First-principles data

the reaction HCOOH* → CHOH* + O* on Mo(110) precovered with 10.7 O per nm², 1.12 nm² cell; rev-vdW-DF2 (remark: the layer has a lower arrangement that the search missed; the barrier may be far too high, as the path may not begin at the reactant's lowest pose; counts from the reactant's rearranged layer; the top may be too high, as its layer is in a higher form than the reactant's); r(O···C) of the scissile bond in the transition structure: 1.71 Å; magnitude of the TS imaginary frequency with the slab atoms held fixed: 202 cm^-1; total net Bader charge of the adsorbed species in the TS geometry: -0.78 e; ZPVE correction to the forward barrier height: -0.04 eV
pseudomorphic Zn film on Ir(100), 3 ML film; r²SCAN+rVV10; work function (WF): 4.60 eV; shortest adlayer–Ir(substrate) interatomic distance, first adlayer: 2.66 Å; QTAIM (Bader) charge per atom of the first layer: 0.30 e; magnitude of the Hirshfeld spin population N↑ − N↓ per atom in the top layer: 0.00 μB
Si<sub>32</sub>C<sub>16</sub>O<sub>48</sub>H<sub>32</sub> supercell representing OSG (SiCOH) with one CH<sub>2</sub> bridge per three oxygen bridges, reaction Si-C + HCl → Si-Cl + H-C of one molecule with one Si-C bond, unreacted molecule beside one 1.87 Å bond chosen for a low-energy saddle point, where the attacked Si has 2 O and 2 C neighbours and the leaving C has 2 H and 2 Si, its other bonds lying at 108°, 108° and 120° to this one; r²SCAN+rVV10 (remark: the glass is a bond-switching model); partial charge of the attacked silicon from Bader analysis: 3.03 e; q<sub>Bader</sub>(leaving C): -1.43 e; q<sub>Bader</sub>(Cl of the molecule): -0.48 e; QTAIM charge of the transferred H atom: 0.43 e
alpha-aluminum fluoride (R-3c, no. 167), oxygen at an interstitial site (O<sub>i</sub>); hybrid DFT (HSE06) (remark: a lower state may be missing; this method missed its lab check on levels); emission bandwidth at room temperature for hole capture by a center of charge -1: 1.21 eV